formula & space group & case & method & remark & result \\
\hline
EtOH adsorbed on a free monolayer of MoS2 & - & molecular adsorbate, areal density 0.72 nm⁻² & HSE06-D3//r²SCAN+rVV10 & not checked against measurements & adsorption energy (negative if bound) -0.35 eV \\
hexagonal TaSi2 (tantalum silicide) & No. 180 & V_Si–F complex, 1 Si and 1 Ta around the fluorine atom & r²SCAN & not checked against measurements & binding energy of interstitial F to the vacancy (positive if they attract, without zero-point energy) 2.76 eV; binding energy of interstitial F to the vacancy (positive if they attract, with zero-point energy) 2.78 eV \\